| Crystal | Case | Theory | Remark | Result |
|---|---|---|---|---|
| gaseous IrO2F2⁺ | singlet, cation of: difluorodioxoiridium | ωB97X-D3(BJ) | - | zero-point energy 0.306 eV; lowest harmonic wavenumber 161 cm-1; highest harmonic wavenumber 1131 cm-1 |
| gaseous (CH2SiCl2)2 | name: 1,1,3,3-tetrachloro-1,3-disilacyclobutane | ωB97X-D3(BJ) | - | zero-point energy 1.699 eV |
| gaseous BCl2(NCO)⁺ | doublet, cation of: dichloro(isocyanato)borane | ωB97X-D3(BJ) | - | zero-point energy 0.545 eV; highest harmonic wavenumber 2456 cm-1 |
| gaseous BH3(OMe2) | name: (dimethyl ether)trihydridoboron | ωB97X-D3(BJ) | - | zero-point energy 3.089 eV |
| gaseous HfCl3(OiPr)⁻ | doublet, anion of: trichloro(isopropoxo)hafnium | ωB97X-D3(BJ) | - | zero-point energy 2.747 eV |
| gaseous SiHClBr | name: bromochlorosilyl radical | ωB97X-D3(BJ) | - | zero-point energy 0.296 eV |
| gaseous InMe(OMe)⁻ | singlet, anion of: methoxo(methyl)indium | ωB97X-D3(BJ) | - | zero-point energy 2.001 eV |
| gaseous [(TaCl5)2]⁺ | doublet, cation of: tantalum pentachloride dimer | ωB97X-D3(BJ) | - | zero-point energy 0.410 eV |
| gaseous Ru(Me-amd)(CO)2 | name: dicarbonyl(N,N'-dimethylacetamidinato)ruthenium | ωB97X-D3(BJ) | - | zero-point energy 4.050 eV |
| gaseous TiClBr | name: bromochlorotitanium | ωB97X-D3(BJ) | - | zero-point energy 0.047 eV |
| gaseous NbBr5 | name: niobium pentabromide | ωB97X-D3(BJ) | - | zero-point energy 0.128 eV; lowest harmonic wavenumber 31 cm-1; highest harmonic wavenumber 336 cm-1 |
| gaseous RuO2I2⁺ | doublet, rearranged, cation of: diiododioxoruthenium | ωB97X-D3(BJ) | - | zero-point energy 0.221 eV; lowest harmonic wavenumber 127 cm-1; highest harmonic wavenumber 1106 cm-1 |
| gaseous Si(NMe2)4 | name: tetrakis(dimethylamino)silane | ωB97X-D3(BJ) | - | zero-point energy 9.106 eV |
| gaseous SnH3(NHtBu)⁺ | doublet, cation of: (tert-butylamido)trihydridotin | ωB97X-D3(BJ) | - | zero-point energy 4.320 eV |
| gaseous Zr(NMe2)(OH)2⁺ | singlet, cation of: (dimethylamido)dihydroxozirconium | ωB97X-D3(BJ) | - | zero-point energy 2.955 eV |
| gaseous SiBr4 | name: silicon tetrabromide | ωB97X-D3(BJ) | - | zero-point energy 0.149 eV; lowest harmonic wavenumber 87 cm-1; highest harmonic wavenumber 519 cm-1 |
| gaseous GaCl2(OPh) | name: dichloro(phenoxo)gallium | ωB97X-D3(BJ) | - | zero-point energy 2.678 eV |
| gaseous SnPhCl3⁻ | doublet, anion of: trichloro(phenyl)tin | ωB97X-D3(BJ) | - | zero-point energy 2.551 eV |
| gaseous SbH2Ph⁺ | doublet, cation of: dihydrido(phenyl)antimony | ωB97X-D3(BJ) | - | zero-point energy 2.859 eV |
| gaseous Cr(PF3)3 | name: tris(trifluorophosphine)chromium | ωB97X-D3(BJ) | a ground state's spin is unsure | zero-point energy 0.840 eV |
| gaseous SiH2Cl⁺ | singlet, cation of: chlorosilyl radical | ωB97X-D3(BJ) | - | zero-point energy 0.478 eV |
| gaseous InH2(OSiMe3)⁺ | doublet, cation of: dihydrido(trimethylsiloxo)indium | ωB97X-D3(BJ) | - | zero-point energy 3.418 eV |
| gaseous GeBr⁺ | singlet, cation of: bromogermylidyne radical | ωB97X-D3(BJ) | - | zero-point energy 0.024 eV; harmonic wavenumber 389 cm-1 |
| gaseous InF3(SMe2)⁻ | doublet, anion of: (dimethyl sulfide)trifluoroindium | ωB97X-D3(BJ) | - | zero-point energy 2.234 eV |